First-principles data

Co2TiSi in Fm-3m | the study of a magnetic slab (r²SCAN) | calculated surface band gap in the insulating spin channel: 0.00 eV
copper manganese sulfide CuMnS$_2$ in R3m, no. 160 | the study of a magnetic slab (r²SCAN) | calculated surface band gap in the insulating spin channel: 1.06 eV
Ta$_3$NbMn$_4$Co$_8$Sb$_8$ in C2, no. 5 | the study of a magnetic slab (r²SCAN) | calculated surface band gap in the insulating spin channel: 0.55 eV